Simulation summary

We ran PBE0-D3(BJ) on the gas-phase reaction SnI → Sn + I (remark: spin-orbit coupling is treated only roughly) and found that its initial-state Sn-I bond length for the ligand that is lost is 2.717 Å, its summed Wiberg-Mayer bond order to the departing ligand is 1.22, its relaxed force constant of the bond that breaks is 139 N/m, its Bader fragment charge of the leaving ligand before dissociation is -0.47 e and its D_e to unrelaxed fragments is 303 kJ mol⁻¹.
When the gas-phase reaction SnH3I → SnH3 + I is calculated with PBE0-D3(BJ), the initial-state Sn-I bond length for the ligand that is lost is 2.686 Å, the summed Wiberg-Mayer bond order to the departing ligand is 0.95, the relaxed force constant of the bond that breaks is 155 N/m, the Bader fragment charge of the leaving ligand before dissociation is -0.44 e and the D_e to unrelaxed fragments is 306 kJ mol⁻¹.